crystal & space group & theory & result & expt. \\
\hline
MnBr$_2$ & P-3m1 & r2SCAN+U+rVV10 & crystal density 4.52 g cm⁻³; decomposition energy ΔE$_d$ (compound minus competing phases) 34 meV atom⁻¹ & MnBr2 (CdI2 type, P-3m1): density 4.385 g/cm³ (298 K, pycnometry in toluene) \\
USi & Imma & PBE & crystal density 12.18 g cm⁻³; decomposition energy ΔE$_d$ (compound minus competing phases) -72 meV atom⁻¹; atomisation energy per atom 5.80 eV per atom; total DOS at the Fermi energy 1.43 per eV per atom & USi (ζ, orthorhombic, Pnma): density 10.4 g/cm³ \\
Pb$_2$TiVO$_6$ & I4mm & PBEsol & crystal density 7.77 g cm⁻³ & - \\
MgAgSb & C2/m & r2SCAN & crystal density 6.19 g cm⁻³; decomposition energy ΔE$_d$ (compound minus competing phases) 93 meV atom⁻¹; atomisation energy per atom 2.57 eV per atom; total DOS at the Fermi energy 0.39 per eV per atom & - \\
RbP$_3$O$_8$ & P1 & r2SCAN & crystal density 2.22 g cm⁻³; decomposition energy ΔE$_d$ (compound minus competing phases) 16 meV atom⁻¹; atomisation energy per atom 5.04 eV per atom & - \\
Mn2SnSb & P63/mmc & r2SCAN & crystal density 6.78 g cm⁻³; atomisation energy per atom 3.13 eV per atom; total DOS at the Fermi energy 0.317 per eV per atom & - \\
FeMoN2 & P63/mmc & r2SCAN & crystal density 7.69 g cm⁻³; atomisation energy per atom 5.37 eV per atom; total DOS at the Fermi energy 0.38 per eV per atom & - \\
double perovskite Sr₂CoReO₆ & - & r2SCAN & crystal density 7.05 g cm⁻³; decomposition energy ΔE$_d$ (compound minus competing phases) -17 meV atom⁻¹; atomisation energy per atom 5.63 eV per atom & - \\
K2S2O6 & P321 & r2SCAN & crystal density 2.28 g cm⁻³; decomposition energy ΔE$_d$ (compound minus competing phases) 27 meV atom⁻¹; atomisation energy per atom 4.24 eV per atom & density 2.276 g/cm³ (trigonal) \\
LiLuOF2 & P21/m & r2SCAN & crystal density 6.66 g cm⁻³; atomisation energy per atom 5.81 eV per atom & - \\
Pb$_3$Cr$_2$O$_8$ & C2/c & r2SCAN+U & crystal density 7.13 g cm⁻³; decomposition energy ΔE$_d$ (compound minus competing phases) 82 meV atom⁻¹ & - \\
NaNdTe$_2$ & R-3m & PBE & crystal density 5.17 g cm⁻³; decomposition energy ΔE$_d$ (compound minus competing phases) -66 meV atom⁻¹ & - \\
Co$_2$NiPt & P4$_2$/mmc & r2SCAN & crystal density 12.78 g cm⁻³; atomisation energy per atom 5.05 eV per atom; total DOS at the Fermi energy 0.696 per eV per atom & - \\
KNaCaBr$_4$ & Imma & r2SCAN & crystal density 2.74 g cm⁻³; decomposition energy ΔE$_d$ (compound minus competing phases) 53 meV atom⁻¹; atomisation energy per atom 3.37 eV per atom & - \\
NdSmLu$_2$O$_6$ & P2$_1$/m & PBE & crystal density 8.53 g cm⁻³ & - \\
Y$_2$IrSi$_3$ & P6/mmm & r2SCAN & crystal density 6.51 g cm⁻³; decomposition energy ΔE$_d$ (compound minus competing phases) -20 meV atom⁻¹; atomisation energy per atom 5.90 eV per atom; total DOS at the Fermi energy 0.38 per eV per atom & - \\